Calculated properties

rutile MgF₂ in P4₂/mnm, Zn at the Mg position, at the defect's most favorable μ limit / r2SCAN with HSE06 band edges / defect formation energy with EF halfway between the VBM and CBM: 0.02 eV
Sr2Bi2O2S3 in C2/m, O on S's site, site 4i at 0.37 0 0.29, in the growth that favours it most / r2SCAN with HSE06 band edges / defect formation energy with EF halfway between the VBM and CBM: 1.00 eV
Wadsley–Roth Nb₉O₂₁(PO₄) in I4̄, vacancy on the Nb sublattice, Wyckoff site 8g, x = 0.11, y = 0.67, z = -0.0, growth conditions minimizing the defect's E_form / r2SCAN with HSE06 band edges (remark: By its imaginary polar vibration the perfect crystal would distort at 0 K, and these numbers are for the undistorted form) / defect formation energy with EF halfway between the VBM and CBM: 6.01 eV
C3H12NNaO8P2 in P-1, Cl on O's site, site 2i at 0.36 0.3 0.97, in equilibrium with the phases into which the crystal would decompose / r2SCAN+rVV10 with HSE06 band edges / defect formation energy with EF halfway between the VBM and CBM: 0.98 eV
ordered Ga₀.₂₅Al₀.₇₅Sb in P4̄3m, Al self-interstitial, at the defect's most favorable μ limit / r2SCAN+rVV10 with HSE06 band edges (remark: further charges may be stable) / defect formation energy with EF halfway between the VBM and CBM: 1.51 eV
BaZr(BO₃)₂ in R3̄, La at the Ba position, at the defect's most favorable μ limit / r2SCAN with HSE06 band edges (remark: further charges may be stable) / defect formation energy with EF halfway between the VBM and CBM: -0.07 eV
ordered Mg₀.₅Cd₀.₅O in Cm, Cd antisite on the Mg site, 2a site, fractional coordinates 0.26, 0, 0.76, growth limit where the defect forms most readily / r2SCAN with HSE06 band edges / defect formation energy with EF halfway between the VBM and CBM: -0.02 eV
La₂Ta₃O₈S₂ in Pnnm, N at the O position, Wyckoff site 4g, x = 0.13, y = 0.55, z = 0, growth conditions minimizing the defect's E_form / r2SCAN with HSE06 band edges (remark: further charges may be stable) / defect formation energy with EF halfway between the VBM and CBM: 0.09 eV